monoclinic Au$_{2}$Pd$_{3}$Sn$_{2}$ (space group C2/m, No. 12), (100) face, 9.0 Å thick | DFT (r2SCAN) | surface energy γ: 1.13 J m⁻²
Sr2CuFeO3S (space group P4/nmm), (100) surface, 7.7 Å film | hybrid DFT (HSE06) (remark: doubtful: it includes the strain energy of another functional's geometry) | surface energy γ: 0.82 J m⁻²
InGa4PAs4 (space group Imm2), (010) surface, 4.0 Å film | PBEsol+D3 (remark: doubtful: it includes the strain energy of another functional's geometry) | surface energy γ: 0.73 J m⁻²
Cs2PtH4 (space group P42/mnm), (100) surface, 6.1 Å film | hybrid DFT (HSE06) | surface energy γ: 0.15 J m⁻²
Ca2Hf3O8 (space group C2/m), (100) surface, 10.5 Å film | OFR2 (remark: doubtful: it includes the strain energy of another functional's geometry) | surface energy γ: 0.83 J m⁻²
Y3Cu2 (space group Cmmm), (100) surface, 6.6 Å film | MS0 (remark: doubtful: it includes the strain energy of another functional's geometry) | surface energy γ: 1.18 J m⁻²
cubic Rh$_{2}$ScZr (space group Fm$\bar{3}$m, No. 225), (110) face, 6.8 Å thick | DFT (r2SCAN) | surface energy γ: 1.62 J m⁻²
rhombohedral Cr$_{4}$V$_{3}$ (space group R3m, No. 160), (11$\bar{2}$0) face, 10.1 Å thick | DFT-PBEsol | surface energy γ: 3.28 J m⁻²
orthorhombic Rh$_{5}$V (space group Cmmm, No. 65), (010) face, 11.2 Å thick | hybrid DFT (HSE06) (remark: doubtful: it includes the strain energy of another functional's geometry) | surface energy γ: 2.31 J m⁻²
monoclinic Nb$_{2}$TaW$_{8}$ (space group C2/m, No. 12), (001) face, 13.7 Å thick | r2SCAN+rVV10 | surface energy γ: 4.05 J m⁻²
bcc Ta, (001) face, 14.8 Å thick | PET-OMAD-S (machine-learned potential) | surface energy γ: 2.76 J m⁻² [experimental value: Ta (bcc, Im-3m): mean surface energy = 2.8 J/m²]
Ni3Te2Se4 (space group C2/m), (110) surface, 3.6 Å film | SOGGA (remark: doubtful: it includes the strain energy of another functional's geometry) | surface energy γ: 0.70 J m⁻²
Hf3RhS6 (space group R-3), (11-20) surface, 9.1 Å film | MACE-MPA-0 (machine-learned potential) | surface energy γ: 0.60 J m⁻²
hexagonal AgAl$_{3}$Ge$_{2}$La$_{3}$ (space group P$\bar{6}$2m, No. 189), (10$\bar{1}$0) face, 12.6 Å thick | SevenNet-0 (machine-learned potential) | surface energy γ: 0.79 J m⁻²
cubic Ru$_{2}$VZn (space group Fm$\bar{3}$m, No. 225), (110) face, 6.3 Å thick | SOGGA (remark: doubtful: it includes the strain energy of another functional's geometry) | surface energy γ: 2.64 J m⁻²
NiBiO4 (space group I41md), (110) surface, 9.5 Å film | hybrid DFT (HSE06) (remark: doubtful: it includes the strain energy of another functional's geometry) | surface energy γ: 0.76 J m⁻²